First-principles data

- H-terminated Si(111) (one H per surface Si atom), etch step (*Si)SiI3 + H2O(g) → *SiH + SiI3(OH)(g) (H2O breaking the last Si-Si back bond), cell area 1.15 nm²: transition-state theory on RPBE//r2SCAN+rVV10 (remark: r2SCAN+rVV10 missed its lab check on barriers; a lower path may exist) log₁₀ of the barrier-crossing rate (s⁻¹ per free site) from the gas phase at 25 °C and 1 Torr -27.2, log₁₀ of the barrier-crossing rate (s⁻¹ per free site) from the gas phase at 250 °C and 1 Torr -14.6, log₁₀ of the barrier-crossing rate (s⁻¹ per free site) from the gas phase at 600 °C and 1 Torr -7.7
- α-cristobalite SiO2(101) with 4.9 single silanols per nm², reaction O-Zr(C5H5)(NMe2)2* + NH3 → O-Zr(C5H5)(NH2)(NMe2)* + HNMe2 (co-reactant's ligand exchange; following O-H* + ZrCp(NMe2)3 → O-Zr(C5H5)(NMe2)2* + HNMe2; the grafted Zr is bonded to one O of the surface), 1.63 nm² cell: transition-state theory on rev-vdW-DF2//r2SCAN+rVV10 (remark: r2SCAN+rVV10 missed its lab check on barriers; a barrierless path may exist; a higher saddle may lie on the way; a lower path may exist; other bonds change too; the products lie above the transition state) log10 r (r in s⁻¹ per free site), from the gas phase at 1 Torr and 100 °C 0.9, log10 r (r in s⁻¹ per free site), from the gas phase at 1 Torr and 200 °C 0.9, log10 r (r in s⁻¹ per free site), from the gas phase at 1 Torr and 300 °C 0.9, log10 r (r in s⁻¹ per free site), from the gas phase at 1 Torr and 400 °C 1.0